compound & space group & system & experiment & method & remark & result \\
\hline
MoWTe$_{4}$ & Pmmn & - & - & rev-vdW-DF2 & - & a 3.536 Å; length of lattice vector b 14.08 Å; unit cell dimension c 6.126 Å; ρ$_{calc}$ 8.604 g/cm³; average distance from each atom to its closest neighbor 2.733 Å; mean interlayer d-spacing 7.042 Å \\
Mg$_{7}$Li & P$\bar{6}$m2 & Zn-on-Mg substitution (site 3 of 3), +0.5% (0001) epitaxial strain, dopant fraction 1/21 & - & PBEsol & - & energy of substitution 0.08 eV \\
Pb$_{2}$CGe & R3m & N-on-C substitution, substituted fraction x = 1/7 & - & LDA & - & mean density of states in a window of roughly ±0.4 eV centred on E$_{F}$ 0.342 states/eV per atom \\
Zr$_{2}$HfN$_{3}$ & P$\bar{3}$m1 & - & - & PBE & - & C$_{33}$ 415.6 GPa; C$_{44}$ 183.4 GPa; Hill-averaged Poisson ratio 0.248; polycrystalline longitudinal elastic wave velocity v$_{l}$ 7.030 km/s; shear sound speed (polycrystalline) 4.069 km/s; Debye characteristic temperature from elastic data 587.4 K \\
SnSi$_{2}$ (100) & C2/m & 6.2 Å film with H-terminated surfaces & - & PBE & - & distance between the slab's top and bottom atomic planes, not counting H 3.980 Å; d$_{min}$ (non-H atoms only) 2.357 Å \\
B2 CuPd (110) & Pm$\bar{3}$m & 6.4-Å-thick slab & - & WC & doubtful: it includes the strain energy of another functional's geometry & surface energy 1.74 J/m² \\
low cristobalite (silica) & - & neutral H in an interstitial position, 24-site supercell, μ_O at the O-rich limit & - & MACE-MPA-0 (machine-learned potential) & - & formation enthalpy 2.38 eV \\
BiSbSTe2 & R3m & - & - & PBE+D3(BJ) & - & volume 29.6 A^3/atom \\
wurtzite germanium carbide & P6$_{3}$mc & - & - & PBEsol & - & static k value 11.0 \\
Pd3Ni & C2/c & - & - & EAM (force field) & - & volume 14.0 A^3/atom \\
tin selenide (SnSe) & - & thin film exposing the (001) face, thickness ~12 Å, S replacing the outermost Se atoms & - & PBE0@PBE & - & CBM depth below vacuum 3.12 eV \\
L12 Cu3Ag & Pm-3m & - & - & LDA & - & mean density of states in a window of roughly ±0.4 eV centred on E$_{F}$ 0.295 states/eV per atom; mixing enthalpy (reference states: Ag and Cu, both in space group Fm$\bar{3}$m) 79.65 meV per atom \\
SnGe2Se3 & Cm & - & - & SevenNet-l3i5 (machine-learned potential) & - & volume 25.8 A^3/atom \\
GaInSe$_{2}$ & P6$_{3}$mc & P-on-Se substitution (next to 3 Ga), 25% P doping, -1.5% biaxial strain in the (0001) plane & - & PBE+D3(BJ) & - & a 3.831 Å; unit cell dimension c 15.86 Å; mean distance between the dopant and its 3 nearest neighbours 2.303 Å; change in average atomic volume -3.903 % \\
SnSiC2 & P3m1 & Sb substituting for Si (site 1 of 2), 1 in 8 & - & LDA & doubtful: it includes the strain energy of another functional's geometry & energy of substitution 3.27 eV \\
HfZrO4 & P-4m2 & Ti substituting for Zr, 1 in 4 & - & PBE & - & mean distance between the dopant and its 4 nearest neighbours 1.892 Å \\
alpha-chromium (111) & - & 7.3-Å-thick slab & Cr (Im-3m): work function = 4.6 eV (average value) & r2SCAN & - & vacuum work function 4.24 eV \\
AlIn$_{2}$P$_{2}$As (11$\bar{2}$0) & P3m1 & 8.3-Å-thick slab & - & r²SCAN+D3(BJ) & doubtful: it includes the strain energy of another functional's geometry & surface energy 0.86 J/m² \\
AlGa$_{4}$N$_{3}$P$_{2}$ (11$\bar{2}$0) & R3m & 3.4-Å-thick slab & - & r2SCAN & - & valence band maximum below the vacuum level 5.95 eV \\
anatase-type zirconia (110) & - & 4.2-Å-thick slab & ZrO2 (monoclinic, P21/c): mean surface energy = 3.4 J/m² (surface enthalpy, anhydrous surface, averaged over facets, calorimetry on nanoparticles) & SevenNet-0 (machine-learned potential) & - & surface energy 1.60 J/m² \\
GeBi$_{2}$Se$_{2}$Te$_{2}$ & R3m & nanosheet, 1L & - & PBE & doubtful & valence band maximum below the vacuum level 5.87 eV \\
Ga$_{2}$GeTe (11$\bar{2}$0) & R3m & 6.2-Å-thick slab & - & r²SCAN+D3(BJ) & doubtful: so small a gap may close between the k-points & calculated band-gap energy 0.06 eV \\
Ge$_{2}$Sb$_{4}$Se$_{3}$Te$_{5}$ & Cm & - & - & r2SCAN & doubtful: it includes the strain energy of another functional's geometry & formation energy -0.13 eV/atom \\
tungsten phosphide (WP) & I4$_{1}$md & (100) facet, 8.0-Å-thick slab & - & PBEsol & - & mean density of states in a window of roughly ±0.2 eV centred on E$_{F}$ 0.505 states/eV per atom \\
diamond-cubic Ge & Fd-3m & (001) surface, 17.3 Å film, hydrogen-capped & - & LAK & doubtful: it includes the strain energy of another functional's geometry & surface formation energy with respect to the bulk and H$_{2}$ molecules 0.547 J/m² \\
chalcopyrite-type CuPN$_{2}$ & - & - & - & HSE06 & - & calculated band-gap energy 3.33 eV \\
molybdenum phosphide (MoP) & P$\bar{6}$m2 & (11$\bar{2}$0) facet, 6.5-Å-thick slab & - & PBE & - & vacuum work function 4.55 eV \\
hessite (silver telluride) & - & (001) facet, 3.8-Å-thick slab & - & PBEsol & - & average distance from each atom to its closest neighbor 2.645 Å; film thickness measured between the outermost atomic centers 1.610 Å; shortest interatomic distance d$_{min}$ 2.645 Å \\
MnPbCl$_{2}$I$_{2}$ & P2/m & - & - & LDA (VWN)+U & - & calculated band-gap energy 2.39 eV \\
MnCdCl$_{4}$ & C2/m & nanosheet, thickness of 2 layers & - & LDA+U & doubtful & hole effective mass (harmonic mean over directions) 1.104 m_0 \\
SnZrBa$_{2}$O$_{6}$ & Fm$\bar{3}$m & neutral Sn monovacancy, periodic cell with 40 atoms & - & LAK & doubtful: the moment doesn't fit the electron count, so bands are partly filled on this k-mesh & net magnetic moment of the simulation cell (spin only) 3.334 μB; largest local spin magnetic moment μ$_{spin}$ 0.468 μB \\
Al3P2As & Pmn21 & (100) surface, 7.9 Å film & - & PET-OMAD-S (machine-learned potential) & - & surface energy 0.92 J/m² \\